First-principles data

r2SCAN+rVV10 gives the copper gallium telluride CuGa₂Te₄ (I-42m) a mean atomic volume of 28.8 A^3/atom.

DFT-r2SCAN predicts that the hafnium selenide Hf₃Se₂ (P6₃/mmc) has a mean atomic volume of 20.2 A^3/atom.

DFT-r2SCAN gives La₂Fe₂Si₂C (C2/m) a mean atomic volume of 18.3 A^3/atom.

r2SCAN+rVV10 predicts that Li2MgCdP2 (P-4m2) has a mean atomic volume of 18.2 A^3/atom.

DFT-HSE06 gives CuIn₃P₂Te₂ (P-4m2) a mean atomic volume of 28.0 A^3/atom.

r2SCAN+rVV10 gives LaCu2Ga2 (P4/nmm) a mean atomic volume of 18.1 A^3/atom.

DFT-r2SCAN gives the vanadium chromium rhodium carbide V₃₆CrRh₁₇C₁₈ (P-6m2) (spin polarization neglected) a mean atomic volume of 11.3 A^3/atom.

DFT-r2SCAN predicts that Nb2SiC (P63/mmc) has a mean atomic volume of 13.9 A^3/atom.

DFT-r2SCAN predicts that the strontium lanthanum cobalt oxide SrLa₂Co₃O₉ (P-1) has a mean atomic volume of 11.3 A^3/atom.

r2SCAN0 gives Ag8Bi7OsF32 (C2/m) a mean atomic volume of 14.9 A^3/atom.

DFT-r2SCAN predicts that Ca2LaGa4 (Immm) has a mean atomic volume of 25.4 A^3/atom.

r2SCANh predicts that PbIn26N27 (F-43m) has a mean atomic volume of 15.6 A^3/atom.